Simulation summary

## RbSb [P2_1/c], Si_Sb (8-fold site), substituted fraction x = 1/16
r2SCAN meta-GGA results
substitution energy E_sub: 1.6 eV

## Cr5Al [Cmmm], (100) surface, 8.2 Å film
optB86b-vdW results
remark: doubtful
density of states within about 0.2 eV of the Fermi energy: 0.887 states/eV per atom
spin polarization around the Fermi energy: 0.20 %
maximum local spin moment: 1.788 Bohr magnetons

## Ta2VFe [Fm-3m], (110)-oriented surface, 4.3 Å thick film
HISS results
density of states within about 0.2 eV of the Fermi energy: 0.520 states/eV per atom

## GeSe [R-3m], isolated sheet, 2 monolayers
TPSS results
directionally averaged hole effective mass (harmonic mean): 0.263 m0

## MgHfIr2 [P4/mmm]
r²SCAN+SOC results
calculated E_gap: 0.0 eV

## orthorhombic Cu2GeSe3, As_Se (next to 3 Cu and 1 Ge), substituted fraction x = 1/15
optB88-vdW results
density of states within about 0.4 eV of the Fermi energy: 0.253 states/eV per atom

## Mg2AgInSe4 [I-42m], Si_In, substituted fraction x = 1/5
HSE06 hybrid DFT results
calculated largest gap near EF: 2.043 eV
calculated energy of the lowest unoccupied state relative to the highest occupied state: 0.000 eV

## L12 Ag3In, (311)-oriented surface, 7.5 Å thick film
r2SCAN meta-GGA results
specific surface energy: 0.9 J/m²

## Ni5AlSe2 [I4/mmm]
r²SCAN+D3(BJ) results
formation energy: -0.4 eV per atom

## SrSnF6 [Fm-3m], (001)-oriented surface, 17.5 Å thick film
HISS+SOC results
valence band maximum below the vacuum level: 11.7 eV

## In5GaSe3S3 [P1]
HSE06+D3(BJ) results
calculated largest gap near EF: 1.453 eV
calculated energy of the lowest unoccupied state relative to the highest occupied state: 1.453 eV

## PdSnS4 [P2/m]
rVV10 results
remark: doubtful: it relaxed to a cell whose proportions differ from the given one's by over 8%
V/N: 21 A^3/atom

## Ca2PtO4 [Pbam], (100)-oriented surface, 5.7 Å thick film
HSE06 hybrid DFT results
calculated Eg (direct): 1.522 eV

## Hf4SnAsN2 [P-6m2], neutral Hf_Sn, vs. pure elements, 32 atoms/cell
DFT (PBEsol) results
remark: doubtful
formation enthalpy: 0.9 eV

## CaYSeS [R3m], neutral V_Se, vs. pure elements, 28 atoms/cell
HSE06 hybrid DFT results
remark: doubtful: it includes the strain energy of another functional's geometry
formation enthalpy: 4.5 eV

## TiTa3Co8 [P-4m2], neutral Ti-on-Ta antisite (next to 12 Co and 4 Ta), 24-atom cell
r2SCAN meta-GGA results
average nearest-neighbor outward relaxation at the defect site: -0.008 Å
max. displacement of host atoms: 0.017 Å